Computed values

Ba3ZrTi2O9 (Amm2) was studied in r2SCAN, where its mean electron mass equals 0.77 m_e.

MoWSe4 (P-6m2) was studied in rVV10, where its energy of formation equals -0.5 eV/atom.

Within PBEsol, InGaPSb (P3m1) is found to have a volume of 27 Å³/atom.

Within HSE03, Au2NaClBr2 (P3m1) (under an applied pressure of 1 GPa) is found to have a computed band gap of 0.8 eV.

Sr2PbSnO6 (C2/m) was studied in PBE, where its volume equals 15 Å³/atom.

Within PET-OMat-S (machine-learned potential), beta-Si3N4 (input structure in space group P63/m) is found to have an energy relative to the I-43d structure of -95.34 meV/atom.

In experiments on SnSe (SOL-B), the formation enthalpy is -22.6 kcal/mol (298 K). Within r2SCAN, SnSe (F-43m) is found to have an energy of formation of -0.1 eV/atom.

Within PBE+D3(BJ), Li2GeTeO6 (R3) (under biaxial strain of -1% in the (0001) plane) is found to have a mean electron mass of 0.52 m_e.

MgZnO2 (P-4m2) (under an applied pressure of 10 GPa) was studied in LDA, where its volume equals 11 Å³/atom.

wurtzite AlSb (under biaxial strain of -0.5% in the (11-20) plane) was studied in r2SCAN+D4, where its energy relative to the unstrained cell equals 0.565 meV/atom and its mean in-plane stress, positive in tension equals -0.601 GPa.

When NiF2 (P42/mnm) is measured, the density is 4.7 g/cm³ (tetragonal) and a = 4.651, c = 3.084 Å (tetragonal). Within PBEsol, rutile NiF2 (P42/mnm) is found to have a density of 4.908 g/cm³, a mean distance to the nearest neighbour of 1.984 Å, a lattice constant a of 4.636 Å, a lattice constant c of 3.044 Å and a mean distance from the Ni site to its 6 nearest neighbours of 1.993 Å.

Within PET-MAD-S 1.6+D3(BJ) (machine-learned potential), Ga3AlB2N6 (Cm) (remark: without LO-TO splitting) is found to have a top optical phonon of 1408 cm-1.

NaAuRe2O8 (I-4) was studied in PBEsol, where its lattice constant a equals 5.398 Å, its lattice constant c equals 11.28 Å, its density equals 7.281 g/cm³, its mean distance to the nearest neighbour equals 1.860 Å, its shortest distance from Na to its first shell of neighbours equals 2.452 Å and its longest distance from Na to its first shell of neighbours equals 2.652 Å.

Ta2MoLi (Fm-3m) was studied in PBE, where its volume equals 16 Å³/atom.

Ge5Si9 (R3m) was studied in Tersoff (force field), where its bulk modulus equals 89 GPa.

Co3MnSiO7 (P63) was studied in PBE+U, where its volume equals 11 Å³/atom.

Within PBE, Nb2CN (Cmmm) (+1.5% shear deformation between [010] and [001]) is found to have a density of states within about 0.4 eV of the Fermi level of 0.398 states/eV per atom.

Pb2GaTaN4 (P4mm) was studied in PBE, where its computed band gap equals 0.6 eV.

Within PBEsol, Ni3Sb (P63/mmc) (+1.5% (0001) biaxial strain, out-of-plane dimension fixed) is found to have a density of states within about 0.2 eV of the Fermi level of 0.839 states/eV per atom, an energy relative to the unstrained cell of 7.247 meV/atom and a mean in-plane stress, positive in tension of 5.786 GPa.

Within RPBE, Cs2LiBiBr6 (Fm-3m) is found to have a mean electron mass of 0.50 m_e.

Within MACE-MPA-0 (machine-learned potential), LuVHg (Fmm2) is found to have a bulk modulus of 54 GPa.

Within PBE+U, BaY2Ni2O7 (I4/mmm) is found to have a net moment of 0.2 μB/atom.

Within MACE-MPA-0 (machine-learned potential), TaW2MoN4 (P-3m1) (-2.4% biaxial strain in the (0001) plane) is found to have a volume of 10 Å³/atom.

InAgO (P4/mmm) was studied in MACE-MPA-0 (machine-learned potential), where its bulk modulus equals 83 GPa.

Within r2SCAN+D3(BJ)+SOC, HfPtS2Se2 (P2/m) (remark: doubtful: it includes the strain energy of another functional's geometry) is found to have an energy of formation of -1.0 eV/atom.

Within r2SCAN, CoPtAl2 (P2/m) (+2.25% shear deformation between [100] and [010]) is found to have a density of states within about 0.4 eV of the Fermi level of 0.386 states/eV per atom.

Within PET-OMat-S (machine-learned potential), HfZr2O6 (Immm) (under an applied pressure of 8 GPa) is found to have a volume of 11 Å³/atom.

Within PBE+D3(BJ), HfMo2ReS8 (P3m1) is found to have a density of states within about 0.4 eV of the Fermi level of 0.265 states/eV per atom, a spin polarisation near the Fermi level of 14.52 % and a largest spin moment on one atom of 0.397 μB.

Within LAK, NbTi3Si4 (Pm) is found to have a density of states within about 0.2 eV of the Fermi level of 0.440 states/eV per atom.

Cs2LiCoF6 (R-3m) (under biaxial strain of -1% in the (0001) plane) was studied in PBEsol, where its lattice constant a equals 6.036 Å, its lattice constant c equals 29.12 Å, its density equals 4.833 g/cm³, its mean distance to the nearest neighbour equals 2.170 Å, its shortest distance from Cs to its first shell of neighbours equals 3.004 Å and its longest distance from Cs to its first shell of neighbours equals 3.107 Å.

Within B3LYP, ScAlN2 (P4/mmm) ([100] axis strained by +2%, remaining dimensions unchanged) is found to have a computed band gap of 2.3 eV.

Within PBE, RbInSe (Cmcm) (on the lattice of RbAuSe) is found to have a mean distance to the nearest neighbour of 3.037 Å and a mean distance from the In site to its 2 nearest neighbours of 3.004 Å.